First-principles data

1. intermetallic PtAu [P4/nmm, tetragonal], neutral vacancy on the Au sublattice (VAu), 36-atom simulation cell, Au-rich chemical potentials: LDA (remark: doubtful: it includes the strain energy of another functional's geometry) formation energy 1.92 eV
2. yttrium copper silicide (Y3Cu4Si2) [C2/m, monoclinic], neutral vacancy on the Y sublattice (VY) (site 2 of 2), 27-atom supercell, referenced to the pure elements: HSE06 (remark: doubtful: it includes the strain energy of another functional's geometry) formation energy 4.23 eV
3. magnesium cadmium zinc oxide (MgCdZnO3) [P6_3mc, hexagonal], neutral vacancy on the Zn sublattice (VZn), 48-atom supercell, referenced to the pure elements: HSE06 formation energy 6.56 eV
4. ZrBi [P4/nmm], neutral Bi interstitial, 32-atom cell, Zr-rich: optB88-vdW (remark: doubtful: it includes the strain energy of another functional's geometry) formation energy 7.02 eV
5. Cd5Zn2Se3Te4 [R3m, rhombohedral], neutral vacancy on the Cd sublattice (VCd) (site 1 of 5), 42-atom supercell, referenced to the pure elements: HSE06 (remark: doubtful: it includes the strain energy of another functional's geometry) formation energy 4.34 eV
6. Zr4P3S [R-3m, rhombohedral], neutral vacancy on the P sublattice (VP) (site 2 of 2), 32-atom supercell, referenced to the pure elements: MACE-MPA-0 (machine-learned potential) formation energy 2.69 eV
7. lutetium aluminum niobium oxide (Lu2AlNbO7) [Cm, monoclinic], neutral vacancy on the O sublattice (VO) (site 3 of 5), 33-atom supercell, referenced to the pure elements: r²SCAN+D3(BJ) formation energy 6.45 eV
8. Pb2SnSeTe2 [P1, triclinic], neutral vacancy on the Te sublattice (VTe) (site 2 of 4), 24-atom supercell, referenced to the pure elements: optB88-vdW (remark: doubtful: it includes the strain energy of another functional's geometry) formation energy 1.76 eV